Formula; System; Method; Remark; ⁹¹Zr anisotropic hyperfine coupling constant b (A∥ = a + 2b) [MHz]
monoclinic zirconium dioxide; C–C complex (C_O–C_O), charge +1, spin 1/2, on the O site with 3 Zr at a mean 2.09 Å and the O site with 3 Zr at a mean 2.09 Å, about C1 symmetry, nucleus: Zr with 5 O at 2.09 to 2.20 Å and 2 C at 2.24 to 2.33 Å, 2.33 Å from the atom with the most spin; DFT-HSE06; "hardly checked against measurements for such a metal; the orbital term is left out, and may be large; the isotropic part lacks core polarization"; -16.6